crystal & space group & case & method & remark & result \\
\hline
SiHI2 adsorbed on Si-terminated TiSi(210) (axes b < c < a) & - & - & optB88-vdW//rev-vdW-DF2 & the same calculation in rev-vdW-DF2 missed its lab check; a bond is so stretched that an adsorbate may be little more than its pieces; some starts fell apart, so it may be short-lived & formation energy referenced to gas-phase HI, SiH$_{4}$ and H$_{2}$ -3.41 eV \\
the aqueous cleavage of the Hf-O bond of Hf(OH)3-OSi(OH)3 (a cluster model of a silicate of Hf) by HF & - & 3 further explicit waters, etchant at 1 mol/L, an alternative to the lowest path found, a path on which the metal first binds the new group & PBE0-D3(BJ)/SMD//B3LYP-D4 & this method missed its lab check; the metal has fewer neighbors than in many solids, so may react far more easily than its film; the metal may hold too few waters; ωB97M-V's barriers on metals are below measured ones; forms with a further bridge, which can be much lower, were left out & Gibbs energy of activation at 25 °C taken as the largest increase from the reactants or any preceding minimum 56.7 kJ/mol \\
the gas-phase dissociative ionization e⁻ + AsCl2(NHtBu) → AsCl2⁺ + NHtBu + 2 e⁻ & - & - & r2SCAN-D4//ωB97X-D3(BJ) & not checked against measurements & E$_{th}$ (thermochemical, 0 K) 11.28 eV \\
zinc-blende InP & F$\bar{4}$3m & O atom occupying a P lattice site, charge 0, spin 1/2, about Td symmetry, nucleus: In with 1 O at 2.31 Å and 3 P at 2.58 to 2.59 Å, 2.31 Å from the atom with the most spin, mean of 4 alike & HSE & - & integrated spin magnetization in the atom's Voronoi volume 0.091 electrons; spin-up minus spin-down s occupation in the atom's PAW sphere 0.033 electrons; l = 1 component of the spin population in the atom's PAW sphere 0.047 electrons; atomic d spin population ρ$_{d}$ (PAW sphere) -0.001 electrons \\
an O vacancy near the interface of amorphous SiO2 on monolayer MoS2 & - & 1.8 Å into the amorphous SiO2 from interface 1, at a site bonded to 2 Si & HSE06+D3(BJ) & one site in one model; includes a wider rearrangement of the stack; not converged with the cell's size; this method missed its lab check; includes rebonding & mass-weighted distortion ΔQ (+2/0) 63.1 amu^½ Å \\
diamond cubic Si & Fd-3m & N on Si's site next to N on Si's site, charge 0, D3d symmetry, local vibrational mode: the highest of 2, shared by the defect's N and N, 2-fold degenerate & r²SCAN & - & fraction of the mode's kinetic energy on the other of the two defect N atoms 0.41; proportion of the vibrational mode's kinetic energy carried by one atom of the defect's nitrogen pair 0.38; fraction of the mode's kinetic energy on a Si atom 1.83 Å from the defect's N atom (largest fraction among 6 such atoms) 0.04; fraction of the mode's kinetic energy on a Si atom 1.83 Å from the defect's N atom (2nd largest fraction among 6 such atoms) 0.04; 3rd highest kinetic energy distribution (KED) fraction among the 6 silicon atoms 1.83 Å from the defect's nitrogen 0.03; fraction of the mode's kinetic energy on a Si atom 1.83 Å from the defect's N atom (4th largest fraction among 6 such atoms) 0.03 \\
overlayer of Al$_{2}$O$_{3}$ on (001)-oriented In$_{0.5}$Ga$_{0.5}$As terminated by arsenic atoms & - & In atom (bonded to 3 As at 2.55 to 2.56 Å; 4.2 Å from the defect's centre; 5.7 Å into the In0.5Ga0.5As from the interface) at O on As's site with added H (charge +2; 3.0 Å into the In0.5Ga0.5As from the interface) in a stack & HSE06 ΔSCF & atoms' shifts narrowly missed their lab check; one small model of the interface; the alloy is an ordered stand-in & In 3d binding energy minus its average over interior sites of the In$_{0.5}$Ga$_{0.5}$As without the defect 0.91 eV \\
β-Si$_{3}$N$_{4}$(0001) with surface densities of 6.0 nm⁻² for NH$_{2}$ and 6.0 nm⁻² for NH & - & band of the umbrella of CH3 bonded to Si (2 modes per cell) at the reacting site after the step N-H* + SiMe2(NMe2)2 → N-SiMe2(NMe2)* + HNMe2, 1.5 nm² per periodic cell & rev-vdW-DF2 & not checked against measurements; the product may have lower forms & surface-normal component of the infrared intensity per cell 3.6 km/mol \\
NH2 adsorbed on bare cubic TaN(100), distorted & - & coverage 0.65 per nm², intact & r2SCAN+rVV10 & the thin slab distorts; the surface is metastable, as it has a lower form & minimum N-Ta distance between adsorbate N and surface Ta 2.25 Å; largest Δd(N-H) on adsorption -0.012 Å \\
GaMe3 adsorbed on Si0.5Ge0.5(100)-(2×1), with one H on each dimer atom & - & coverage 0.82 per nm², reacted: split into GaC2H6 (on Ge) and CH3 (on Si), 1 Ga-C bond opened & r2SCAN+rVV10 & not checked against measurements; one random arrangement of the alloy; other products may be lower & reactive chemisorption energy, gas-phase reference (negative = exothermic) -0.83 eV \\
amorphous In-Ga oxide (In:Ga = 1:1) & - & O atom (bonded to 2 In and 1 Ga; 2.74 Å from the defect) at interstitial H (charge -1; as a hydroxyl; nearest metals Ga at 2.3 Å, In at 2.5 Å, In at 2.7 Å, In at 2.7 Å and In at 2.9 Å) & LAK on r2SCAN geometries & such values missed their lab check; a learned potential made the glass; metals trap two of the electrons, and in HSE06 such forms are almost never as stable as charge +1 & ¹⁷O C_Q 5.24 MHz \\
polar Pca2₁ phase of ZrO$_{2}$ with 6.25 cat.% Y and compensating vacancies on 1.56% of O sites & - & (111) film, ε$_{xx}$ = ε$_{yy}$ = -3%, single SQS cell (Zr$_{30}$Y$_{2}$O$_{63}$) & r2SCAN+rVV10 & - & volumetric mass density 6.132 g/cm³; effective frequency of the polar phonons 298 cm-1 \\
diamond-cubic Ge & - & Ag on a lattice site & r²SCAN & the spin is unsure & no. of unpaired e⁻ (charge +1) 0.0; no. of unpaired e⁻ (charge 0) 1; no. of unpaired e⁻ (charge -1) 0.0; no. of unpaired e⁻ (charge -2) 1; μ_Ag in the PAW sphere at defect charge state q = 0 0.10 μ_B; μ_Ag in the PAW sphere at defect charge state q = -2 0.11 μ_B \\
gas-phase ion-pair formation e⁻ + MoCp2Cl → MoCpCl⁺ + Cp⁻ + e⁻ & - & - & r2SCAN-D4//ωB97X-D3(BJ) & not checked against measurements & E$_{th}$ (thermochemical, 0 K) 8.21 eV \\
amorphous HfO2 with 6.7 F per nm² & - & reaction HfCl* + F* + SiCl4(g) → HfCl2* + SiFCl3(g) at a top Hf atom (originally bonded to 5 F and 1 O), 1.19 nm² cell & ωB97M-V//r2SCAN+rVV10 & not checked against measurements; a state may be metastable; one patch of a glass that a learned potential made; the surface is metastable, as it has a lower form & energy change on ligand uptake -0.29 eV \\
gas-phase dissociative electron attachment e⁻ + TeHMe → TeMe⁻ + H & - & - & B2GP-PLYP-D3(BJ)//ωB97X-D3(BJ) & not checked against measurements & E$_{th}$ (thermochemical, 0 K) 0.99 eV \\
Mo$_{2}$SbS$_{2}$ & P2$_{1}$/m & r2SCAN-relaxed structure, b < a < c & PBEsol + Boltzmann transport with a constant mean free path & the same calculation in r2SCAN missed its lab check; so anisotropic that a polycrystal's value can lie far from the mean & ordinary ⟨R$_{H}$⟩ (295 K, B → 0, orientation average) 4.31 ×10⁻¹⁰ m³/C \\
scission of the Si-N bond of Si(NHSiH$_{3}$)$_{3}$-NH$_{2}$ (a Si3N4 model cluster) by HF$_{2}$⁻ in aqueous solution & - & 1 M etchant, 3 more waters treated explicitly, associative channel & r2SCAN-D4/SMD//B3LYP-D4 & this method missed its lab check; the change with temperature is unreliable; ωB97M-V's Si-N barriers are far below those from measured etch rates & common logarithm of the transition-state theory (TST) rate per bond per second in 1 molar etchant at 80 °C 7.1 \\
wurtzite AlN with a proton bonded to N at its 180° (10$\bar{1}$0) domain wall & - & zigzag inversion domain boundary (IDB*), charge state q = +1, one defect per 93 Å² of wall, planar wall motion & PBEsol on r2SCAN+rVV10 geometries & not checked against measurements; the defect partly reverses its neighbours; uncorrected for its images' field, which can attract the wall & activation energy for the domain wall to step through the defect (easier direction) 2.252 eV; activation energy for the domain wall to step through the defect (harder direction) 2.959 eV; overall energy barrier for the domain wall to pass the defect, easier direction 3.449 eV; E$_{a}$ for domain-wall motion past the defect (overall, hard direction) 3.469 eV \\
TiN(111), with a full layer of O in the places of the next N, and H on one O in three & - & reaction RuCp2 → C10H9Ru* + H* (by C-H scission; RuCp2 = bis(cyclopentadienyl)ruthenium), 0.93 nm² cell, gas at 10 Pa & transition-state theory on optB88-vdW//r2SCAN+rVV10 & r2SCAN+rVV10 missed its lab check on sticking probabilities; a structure isn't fully relaxed; the product can fall back, so it assumes a further step that takes 1 s; with estimated vibrations & log₁₀ of the net reaction rate per surface site (s⁻¹) at 150 °C, side reactions ignored -29.0; log₁₀ of the net reaction rate per surface site (s⁻¹) at 250 °C, side reactions ignored -23.4; log₁₀ of the net reaction rate per surface site (s⁻¹) at 350 °C, side reactions ignored -20.6; log₁₀ of the net reaction rate per surface site (s⁻¹) at 450 °C, side reactions ignored -19.5 \\
ferroelectric NbLiO$_{3}$ & - & F atom occupying an O lattice site & HSE & a further charge may be stable; this method missed its lab check & most positive stable charge state 1 e; lowest thermodynamically stable charge state 0.00 e \\
the reaction MoH* → Mo* + H* on Mo(321) & - & - & harmonic transition-state theory on rev-vdW-DF2 & this method missed its lab check on barriers & log10(k$_{1}$/s⁻¹), forward step, T = 200 °C 11.8; log10(k$_{1}$/s⁻¹), forward step, T = 300 °C 12.0; log10(k$_{1}$/s⁻¹), forward step, T = 400 °C 12.2; base-10 logarithm of the per-site reverse rate constant in s⁻¹ at 300 °C and unit coverages 11.3 \\
gas-phase reaction Sn(NMe2)4 + HF → SnF(NMe2)3 + HNMe2 & - & - & CCSD(T)//PBE0-D3(BJ) & not checked against measurements & ΔH(298 K) of reaction -55.3 kJ/mol \\
MgO & Fm-3m & Ge migration by the interstitial mechanism, path: the lowest for long-range travel, charge +2 & HSE & not checked against measurements & E$_{m}$ 1.78 eV; activation volume for migration (positive when the barrier increases with pressure) 3.6 Å3; rate of change of the diffusion barrier with equibiaxial tensile strain in the (001) plane, lowest value over orientations -247 meV/%; strain derivative of the migration barrier for biaxial strain in the (001) plane (tensile positive), maximum over orientations 47 meV/%; minimum strain derivative of the migration barrier over orientations, uniaxial stress along [110] (tensile strain positive) -157 meV/%; max. dE_m/dε over orientations (uniaxial stress ∥ [110], tensile ε > 0) 22 meV/% \\
pseudomorphic Ti on bare TiN(100) & - & - & GGA-PBEsol & the same calculation in r2SCAN+rVV10 missed its lab check on wetting & formation energy per atom of monolayer 1 relative to the unstrained bulk metal (negative = wetting) 0.15 eV; energy change per atom on transferring metal from its unstrained bulk to monolayer 2 -0.21 eV; energy change per atom on transferring metal from its unstrained bulk to monolayer 3 0.11 eV; Δγ = (E$_{ML}$/sub − E$_{sub}$ − N E$_{bulk}$)/A 0.27 J/m²; monolayer binding energy per adatom, relative to atoms in vacuum, for the first ML (> 0 if bound) 5.68 eV \\
SrCd2Ge2 & I4/mmm & r2SCAN structure & GGA-PBEsol & - & resistivity–mean free path product for transport along a, constant-λ approximation 23.2 ×10⁻¹⁶ Ω m²; ρ₀λ product along c (constant mean free path approximation) 12.3 ×10⁻¹⁶ Ω m²; ρ×λ figure of merit (constant mean free path, from the isotropic average of the conductivity tensor) 17.9 ×10⁻¹⁶ Ω m² \\
quartz (SiO$_{2}$) & P3$_{2}$21 & O vacancy adjacent to a P atom occupying a Si lattice site, charge -1, atom: Si with 4 O at 1.63 to 1.88 Å and 1 P at 2.33 Å, 1.2 Å from the defect & HSE06 ΔSCF on r2SCAN geometries & such values missed their lab check; the frozen core may make Si's shifts 10 to 20% too large & Si 2p core-level shift relative to the perfect crystal -1.77 eV \\
gaseous InMe2(SiMe3) & - & name: dimethyl(trimethylsilyl)indium & ωB97M-V//ωB97X-D3(BJ) & - & Si 3p character of the orbital vacated on vertical ionization 32 %; C 2p character of the orbital vacated on vertical ionization 29 %; In 5p character of the orbital vacated on vertical ionization 18 %; H 1s character of the orbital vacated on vertical ionization 8 %; rms radius of the hole orbital for vertical ionization 2.3 Å \\
amorphous Al$_{2}$O$_{3}$ surface bearing 7.2 OH groups per nm² & - & butylphosphonic acid adsorbed, in-plane cell area 1.11 nm² & transition-state theory on rev-vdW-DF2//r2SCAN+rVV10 & not checked against measurements; one patch of a glass that a learned potential made; the slab has a lower form & Arrhenius E$_{a}$ for molecular desorption at 250 °C 2.38 eV; log10(k$_{des}$/s⁻¹) for molecular desorption at 150 °C -6.1; log10(k$_{des}$/s⁻¹) for molecular desorption at 250 °C -0.7; log10(k$_{des}$/s⁻¹) for molecular desorption at 350 °C 3.0; log10(k$_{des}$/s⁻¹) for molecular desorption at 450 °C 5.6 \\
bare Ru(0001) & - & C atom (bonded to 3 F and C) of intact adsorbed CF3COOH, coverage 0.99 per nm² & PBEsol ΔSCF on r2SCAN+rVV10 geometries & its lab check passed, but had no case like this & carbon 1s electron binding energy below the Fermi level after calibration against a single experimental peak 290.88 eV \\
a-InGaZnO$_{4}$ & - & Ga atom (neighbours O at 1.80, 1.86 and 1.98 Å; H at 1.55 Å; nearest metal Zn at 2.77 Å; 1.55 Å from the defect) at an O vacancy holding one H (charge -1; as H on metal; the missing O was bonded to 2 Ga and 1 Zn; nearest metals Ga at 1.6 Å, Zn at 1.6 Å, Ga at 1.9 Å, Zn at 3.6 Å and Ga at 3.8 Å) & LAK ΔSCF on r2SCAN geometries & not checked against measurements; a learned potential made the glass; metals trap two of the electrons, and in HSE06 such forms are almost never as stable as charge +1; includes a lasting rearrangement of the glass; without the cell's charged background, about 0.2 eV higher per unit of positive charge & core-electron binding energy shift ΔCEBE of Ga 2p from the Ga mean in the defect-free film -0.32 eV \\
H penetration TS at TaSi$_{2}$(10$\bar{1}$2) (Si-terminated) & - & H at 1.0 at./nm², between its strongest binding sites on the surface and within 2.15 Å below it & rev-vdW-DF2 & - & lower of the two H vibrational frequencies perpendicular to the path (host atoms fixed) 635 cm-1; larger of the two hydrogen normal-mode frequencies transverse to the reaction path with the host immobilized 1462 cm-1 \\